DFT results

Compound, Functional, Remark, Result
LaVO4(001) grown on ZrSe2(0001), r2SCAN+rVV10, -, work of separation 0.32 J/m²; shortest distance across 2.94 Å; interface dipole 0.14 eV
TaSi2(10-10) grown on Pb3O4(100), r2SCAN+rVV10, this method failed a lab check: work of separation, work of separation 2.92 J/m²
I41/amd ZrSiO4(110) on P42/mnm SnO2(101), r2SCAN+rVV10, -, work of separation 1.71 J/m²; shortest distance across 1.76 Å; interface dipole 0.55 eV
Ag2F(01-11) grown on Ti3SiC2(0001), r2SCAN+rVV10, -, work of separation 4.03 J/m²; shortest distance across 2.09 Å; contact potential -0.14 eV